First-principles data

According to r2SCAN, CoRh [P4/mmm] has an electronic DOS in a window of about ±0.2 eV centered on the Fermi energy of 0.828 states/eV per atom, a Fermi velocity averaged over the Fermi surface of 4.763 10⁵ m/s, a degree of spin polarisation around E_F of -53.00 % and a maximum site-projected spin moment of 2.233 μB.

According to rVV10, a 2D sheet of MoTa2S5Se [Cm] (1-layer) has an electronic DOS in a window of about ±0.2 eV centered on the Fermi energy of 0.661 states/eV per atom.

According to MS1, InPd2Sr [P63/mmc] has an electronic DOS in a window of about ±0.2 eV centered on the Fermi energy of 0.472 states/eV per atom.

At the PBEsol level, the (010) surface plane of Ga2Au4Y3 [C2/m] (9.0-Å-thick slab) shows an electronic DOS in a window of about ±0.2 eV centered on the Fermi energy of 0.608 states/eV per atom.

According to PBEsol, CsCuF3 [P4/mbm] has an electronic DOS in a window of about ±0.2 eV centered on the Fermi energy of 0.209 states/eV per atom, a degree of spin polarisation around E_F of 3.74 % and a maximum site-projected spin moment of 0.143 μB.

According to r2SCAN, the (10-11) surface plane of Ni3Cu2Ge2 [R-3m] (10.1-Å-thick slab) has an electronic DOS in a window of about ±0.2 eV centered on the Fermi energy of 0.599 states/eV per atom.

At the LDA level, AlCu4Ni2 [R3m] shows an electronic DOS in a window of about ±0.2 eV centered on the Fermi energy of 0.634 states/eV per atom and a maximum site-projected spin moment of 0.197 μB.

At the HSEsol+SOC level, the (100) surface plane of IrLa3 [Pnma] (11.0-Å-thick slab) shows an electronic DOS in a window of about ±0.2 eV centered on the Fermi energy of 0.936 states/eV per atom.

According to r2SCAN+rVV10, V2Ti2ZrN5 [I4/mmm] has an electronic DOS in a window of about ±0.2 eV centered on the Fermi energy of 0.553 states/eV per atom.

According to r2SCAN, the (001) surface plane of zirconium ditelluride (ZrTe2) [C2/m] (14.5-Å-thick slab) has an electronic DOS in a window of about ±0.2 eV centered on the Fermi energy of 0.267 states/eV per atom.

At the HSE06 level, the (001) surface plane of ZrScGe [P4/nmm] (7.5-Å-thick slab) shows an electronic DOS in a window of about ±0.2 eV centered on the Fermi energy of 0.312 states/eV per atom.

According to HSE06, the (010) surface plane of SnAg5Au6 [C2/m] (8.7-Å-thick slab) has an electronic DOS in a window of about ±0.2 eV centered on the Fermi energy of 0.259 states/eV per atom.

At the PBEsol level, the (100) surface plane of Cu2CeSi2 [I4/mmm] (6.0-Å-thick slab) shows an electronic DOS in a window of about ±0.2 eV centered on the Fermi energy of 2.133 states/eV per atom.

At the BLYP level, L12 TiAl3 [Pm-3m] shows an electronic DOS in a window of about ±0.2 eV centered on the Fermi energy of 0.584 states/eV per atom and a Fermi velocity averaged over the Fermi surface of 5.137 10⁵ m/s.

At the r2SCAN level, the (10-11) surface of Cr2Rh2C [R-3m] (4.7 Å film) (remark: doubtful) shows an electronic DOS in a window of about ±0.2 eV centered on the Fermi energy of 0.894 states/eV per atom, a degree of spin polarisation around E_F of 15.76 % and a maximum site-projected spin moment of 2.370 μB.

At the PBEsol level, the (100) surface plane of Mo4Nb [I4/m] (7.1-Å-thick slab) shows an electronic DOS in a window of about ±0.2 eV centered on the Fermi energy of 1.050 states/eV per atom.

According to r2SCAN, the (110) surface plane of RuV2Ti [F-43m] (4.2-Å-thick slab) has an electronic DOS in a window of about ±0.2 eV centered on the Fermi energy of 1.226 states/eV per atom.

According to LDA, the (110) surface plane of ZnNiY2 [P4/mmm] (12.1-Å-thick slab) has an electronic DOS in a window of about ±0.2 eV centered on the Fermi energy of 0.746 states/eV per atom.

At the r2SCAN level, a (100) film of InBiS2 (about 12 Å thick (on the ordered crystal's own axes), with Se for the outermost S) shows an electronic DOS in a window of about ±0.2 eV centered on the Fermi energy of 0.100 states/eV per atom.

At the r2SCAN+SOC level, the (100) surface of YRhAu2 [I4/mmm] (8.0 Å film) shows an electronic DOS in a window of about ±0.2 eV centered on the Fermi energy of 0.512 states/eV per atom.

At the N12 level, Ni2La2Ca [Cmmm] shows an electronic DOS in a window of about ±0.2 eV centered on the Fermi energy of 1.058 states/eV per atom.

According to r2SCAN, the (110) surface plane of Sn4AgSe5 [I4/m] (19.6-Å-thick slab) has an electronic DOS in a window of about ±0.2 eV centered on the Fermi energy of 0.308 states/eV per atom.

According to r2SCAN+rVV10, Ti3In [Pmmn] has an electronic DOS in a window of about ±0.2 eV centered on the Fermi energy of 0.800 states/eV per atom.

According to r2SCAN, the (100) surface plane of Pd2Co [C2/m] (4.8-Å-thick slab) has an electronic DOS in a window of about ±0.2 eV centered on the Fermi energy of 0.791 states/eV per atom, a degree of spin polarisation around E_F of -61.34 % and a maximum site-projected spin moment of 2.256 μB.